First-principles data

Mo incorporated on the Bi sublattice in anti-ThCr2Si2-type La2BiO2 (1-in-5 replacement) was studied in DFT (r2SCAN), where its mean distance from the doped site to its 20 nearest neighbours equals 3.851 Å and its change in volume per atom equals 2.910 %.